## Mg₂CuInSe₄ in Cm, neutral In-site vacancy, 32-atom supercell, referenced to the pure elements
r2SCAN+D3(BJ)-ATM results
defect formation enthalpy ΔHf: 3.32 eV

## Mo₃VS₃Te₅ in P1, neutral native S interstitial, 24-atom supercell, referenced to the pure elements
rVV10 results
remark: doubtful: the cells may differ in a second way, such as a distortion that only some of them made, so their differences needn't come from the stated change
defect formation enthalpy ΔHf: 0.53 eV

## BaRu₂BP in I4mm, neutral B-site vacancy, 25-atom supercell, referenced to the pure elements
DFT-HSE06 results
remark: doubtful: it includes the strain energy of another functional's geometry
defect formation enthalpy ΔHf: 3.33 eV

## La6IrO12 in R-3, neutral La vacancy, 38-atom cell, from the pure elements
r2SCAN+D3(BJ) results
defect formation enthalpy ΔHf: 13.35 eV

## Ni6InSn in P-6m2, neutral C interstitial, 24-atom cell, from the pure elements
DFT-HSE06 results
remark: doubtful: it includes the strain energy of another functional's geometry
defect formation enthalpy ΔHf: -0.31 eV

## Y₂Zr₂N₃ in P-1, neutral N-site vacancy (next to 3 Y and 3 Zr), 35-atom supercell, referenced to the pure elements
PET-MAD-S 1.6 (machine-learned potential) results
defect formation enthalpy ΔHf: 4.31 eV

## In₇As₂Sb₅ in P1, neutral native Sb interstitial, 42-atom supercell, referenced to the pure elements
TM results
remark: doubtful: it includes the strain energy of another functional's geometry
defect formation enthalpy ΔHf: 1.96 eV

## CuIn4AlO8 in F-43m, neutral O vacancy (next to 1 Cu and 3 In), 28-atom cell, from the pure elements
DFT-PBEsol results
defect formation enthalpy ΔHf: 3.42 eV

## SrCuGe in P4/nmm, neutral antisite Sr on the Cu sublattice, 24-atom supercell, referenced to the pure elements
DFT-r2SCAN results
defect formation enthalpy ΔHf: 1.94 eV

## Hf2Ta2WC5 in R-3m, neutral C vacancy (next to 3 Ta and 3 W), 40-atom cell, from the pure elements
DFT-HSE06 results
remark: doubtful: it includes the strain energy of another functional's geometry
defect formation enthalpy ΔHf: -0.60 eV

## Ni₂Se₃ in R-3c, neutral Ni-site vacancy, 30-site supercell, μ_Ni at the Ni-rich limit
DFT-PBEsol results
defect formation enthalpy ΔHf: 1.13 eV

## Cu₄TlS₃ in P4/mmm, neutral native Cu interstitial, 32-atom supercell, referenced to the pure elements
DFT-r2SCAN results
defect formation enthalpy ΔHf: 0.61 eV